DFT results

a mean-field microkinetic model on rev-vdW-DF2 (worse than guessing on published processes) run on thermal ALD of Ni2Si on Ni-terminated δ-Ni2Si(100) (axes b < a < c) from Ni(CH2CHCH2)2, then SiH3N(CH3)2, doses: 10 Pa for 2 s then 100 Pa for 10 s, with 5 s purges (remark: this model missed its lab check; growth from the precursor alone may be false; the precursor already loosens a ligand as it lands; the model has no sink for the precursor's carbon, so any that stays limits growth; saturation is unsure, as dense layers rebuild the surface; unlimited, CVD-like growth from an endless supply of gas, off the film's composition, with solid C favoured) finished: net Ni GPC at 300 °C = 600 atoms/nm², net Si GPC at 300 °C = 1200 atoms/nm², net Ni GPC at 400 °C = 95000 atoms/nm², net Si GPC at 400 °C = 190000 atoms/nm²
a mean-field microkinetic model on r2SCAN+rVV10//rev-vdW-DF2 (worse than guessing on published processes) run on thermal ALD of NiSi2 on Si-terminated NiSi2(111) from Ni(Me-amd)2, then SiH4, doses: 10 Pa for 2 s then 100 Pa for 10 s, with 5 s purges, Me-amd: N,N'-dimethylacetamidinate (remark: this model missed its lab check; growth from the precursor alone may be false; the precursor already loosens a ligand as it lands; the model has no sink for the precursor's carbon, so any that stays limits growth; saturation is unsure, as dense layers rebuild the surface; no growth of NiSi2, with solid C favoured; that may be false, as this functional puts deposition too far uphill; not yet steady) finished: net Ni GPC at 200 °C = 0.015 atoms/nm², net Si GPC at 200 °C = 0.0077 atoms/nm²
a mean-field microkinetic model on RPBE//rev-vdW-DF2 (worse than guessing on published processes) run on thermal ALD of NiSi on Ni/Si-terminated NiSi(111) from NiCp2, then Si2H6, doses: 10 Pa for 2 s then 100 Pa for 10 s, with 5 s purges (remark: this model missed its lab check; the model has no sink for the precursor's carbon, so any that stays limits growth; no growth of NiSi; that may be false, as this functional puts deposition too far uphill; not yet steady) finished: net Ni GPC at 200 °C = 0.00 atoms/nm², net Si GPC at 200 °C = 0.019 atoms/nm², net Ni GPC at 300 °C = 0.00 atoms/nm², net Si GPC at 300 °C = 0.00 atoms/nm²